Calculated properties

We ran r2SCAN+rVV10 on In3As2P [Cmc21] and found that its G is 30 GPa and its Young's modulus is 77 GPa.
When Sr2Sb2O7 [Fd-3m] is calculated with HSE06 hybrid DFT, the theoretical smallest direct gap is 0.10 eV, the density is 5.98 g cm⁻³ and the formation energy with respect to competing phases is 88 meV/atom.
When CdBe4Te5 [R3m] (temperature: 300) is calculated with Boltzmann equation in PET-MAD, on a structure that the potential relaxed and DFT didn't, the wave-like tunneling fraction of κL at 300 K from the Boltzmann transport equation with a machine learning potential is 0.78 %, the four-phonon scattering fraction for heat-carrying phonons at 300 K (BTE, MLIP) is 9.6 %, the phonon mean free path at 50% cumulative lattice thermal conductivity at 300 K (BTE, machine-learning potential) is 65.5 nm, the κph(300 K) along a from Boltzmann transport with a machine-learned force field is 16.42 W/(m·K), the lattice contribution to the thermal conductivity along b at 300 K (Boltzmann transport, ML interatomic potential) is 16.42 W/(m·K) and the κL along c at 300 K (MLIP-BTE) is 5.78 W/(m·K).
We ran r2SCAN, of the electrons alone, at long wavelengths on Na4Ca(CN2)3 [Im-3m] and found that its double refraction is 0.000 and its index of refraction (n) is 1.737.